According to RPBE, P→Rh substitution (P in place of Rh) at the Σ3 (111)[1-10] symmetric tilt GB in CsCl-structure RhAl (areal solute density 1/0.61 nm⁻²) (remark: not checked against measurements; the solute relaxes over 1 Å off that site) has a minimum segregation energy over all sites, relative to a substitutional site in bulk RhAl (negative if bound) of -1.89 eV.